First-principles data

RuNi₄Al₅ in P4/mmm, (1 0 1) facet, 11.4-Å-thick slab / DFT (r2SCAN) / density of states within about 0.2 eV of the Fermi level: 0.546 states/eV per atom